* SnHf6SiO16 (C2/m): SevenNet-0 (machine-learned potential) formation energy -3.15 eV/atom
* NaKTe (Pnma), (001)-oriented surface, t_film = 9.4 Å: DFT (PBEsol) (remark: doubtful: it includes the strain energy of another functional's geometry) surface energy 0.28 J/m2
* Nb2O5 (Pmmn), (010)-oriented surface, t_film = 12.9 Å: DFT (PBEsol) electron affinity 4.63 eV [experiment: Nb2O5 (phase not stated): electron affinity = 4.25 eV (from conduction band minimum versus vacuum)]
* SnHfS2Se2 (Pm), ultrathin sheet, 2-layer slab: r²SCAN+rVV10 (remark: doubtful) work function 6.17 eV
* AlGa3P4 (P3m1): PBE0@PBE calculated widest gap near the Fermi level 2.894 eV, calculated gap between filled and empty levels 2.894 eV
* Al4As3P (Pm-3m): GFN1-xTB (tight binding) shear modulus (Hill average) 37.13 GPa, Young's modulus (Hill average) 98.13 GPa, highest zone-centre vibration of the computed cell 280.6 cm⁻¹, energy of mixing from AlAs and AlP in the Fm-3m structure -31.45 meV/atom, Poisson's ratio (Hill average) 0.321, longitudinal speed of sound in a polycrystal 5.565 km/s
* NbPt2 (Immm), (001) surface, 8.5 Å film: DFT (PBE) surface energy 2.24 J/m2
* B19 PtTi (Pmma), (100)-oriented surface, t_film = 9.1 Å: DFT (PBEsol) (remark: doubtful: the cells may differ in a second way, such as a distortion that only some of them made, so their differences needn't come from the stated change) work function 4.52 eV
* Pb4S3Se (R-3m), neutral Se-on-S antisite (site 1 of 2), 32-atom cell, from the pure elements: PET-OMat-S (machine-learned potential) formation energy 0.01 eV
* AlSb (R-3m), ultrathin sheet, 1L: r²SCAN+D4 cleavage energy 0.35 J/m2
* SnTiS4 (P2/m), ultrathin sheet, 2-layer slab: PBE+D3(BJ) mean distance to the nearest neighbour 2.464 Å, height between the outermost atoms 8.590 Å, mean spacing of the layers 5.665 Å
* TaSiC2 (P3m1), (11-20)-oriented surface, t_film = 4.8 Å: DFT (PBEsol) mean distance to the nearest neighbour 1.903 Å, distance between the film's outermost nuclei 3.559 Å, shortest distance between two atoms 1.798 Å